Computed values

| crystal | symmetry | case | method | remark | result |
|---|---|---|---|---|---|
| intermetallic Mg3Pd3Ga2 | Cmcm, no. 63 | (001) facet, 6.5 Å thick film | DFT (r2SCAN) | - | E_surf 1.04 J/m² |
| S2 Se2 Ta1 W1 | - | neutral vacancy on the Se sublattice (next to 1 Ta and 2 W) in a sheet, 36 atoms/cell | DFT-PBEsol | doubtful: the cell isn't fully relaxed | electronic DOS in a window of about ±0.4 eV centered on the Fermi energy 0.419 states/eV per atom |
| La2 Mg1 O6 Si1 | I4/m, no. 87 | - | hybrid DFT (HSE06) | - | theoretical lowest direct band-gap energy E_dir 5.113 eV |
| gold indium antimonide AuInSb | P3m1, no. 156 | neutral vacancy on the In sublattice, vs. pure elements, 27 atoms/cell | mBEEF | doubtful: it includes the strain energy of another functional's geometry | E_form 1.18 eV |
| lanthanum nickel zinc silicide La2Ni3ZnSi4 | P-4m2, no. 115 | neutral vacancy on the Si sublattice (site 3 of 3), vs. pure elements, 30 atoms/cell | DFT (r2SCAN) | - | E_form 2.58 eV |
| Ge1 Si11 | Fmm2, no. 42 | In at the Si position (site 6 of 8), 1 out of 33 | DD-r²SCANH | - | theoretical gap between the highest occupied and lowest unoccupied levels 0.000 eV |
| intermetallic Sc5Pd4Zn | P4/mmm, no. 123 | - | BEEF-vdW | doubtful: it includes the strain energy of another functional's geometry | formation enthalpy -0.76 eV/atom |
| Cd5 Hg1 S5 Se1 | Pm, no. 6 | - | Stillinger-Weber (force field) | - | bulk elastic modulus 60 GPa |
| indium gallium antimonide InGa4Sb5 | Imm2, no. 44 | (100) facet, 8.8 Å thick film | HLE16 | - | conduction band minimum below the vacuum level 4.60 eV |
| radium manganese oxide RaMn2O3 | C2/m, no. 12 | neutral vacancy on the Mn sublattice, 36 atoms/cell | vdW-DF2 | - | theoretical largest energy gap near the Fermi level 0.492 eV; theoretical gap between the highest occupied and lowest unoccupied levels 0.492 eV |
| nickel bismuth selenide NiBiSe | P213, no. 198 | neutral Bi-on-Ni antisite defect, 24 atoms/cell | PBEsol+DMFT | - | largest local d moment surviving at long times in the paramagnet 0.100 μ_B; largest equal-time local magnetic moment of any d shell 0.996 μ_B |
| cesium rubidium iron fluoride Cs2RbFeF6 | Fm-3m, no. 225 | (110) facet, 9.7 Å thick film | DFT-PBEsol | - | magnetic moment 0.50 μ_B/atom |
| intermetallic Ta12IrRh3 | Fm-3, no. 202 | - | PET-OMat-S (machine-learned potential) | - | volume 17.2 Å³ per atom |
| Cd3Hg3S4Se2 | P3m1 | - | r²SCANh | doubtful | theoretical largest energy gap near the Fermi level 0.690 eV |
| As12 Be3 Ge1 Si5 Zn3 | P1, no. 1 | - | DFT (r2SCAN) | - | volumetric mass density 4.536 g/cm3; mean nearest-neighbor separation 2.325 angstrom; a 6.664 angstrom; lattice constant b 6.664 angstrom; lattice constant c 12.26 angstrom; average distance between Si and its 4 nearest neighbours 2.366 angstrom |
| HfS3 | P21/m | Co substituting for Hf, 1 in 8 | optB88-vdW | doubtful: the moment doesn't fit the electron count, so bands are partly filled on this k-mesh | M_tot per cell 0.860 μ_B; maximum spin magnetic moment on a single atom 0.488 μ_B |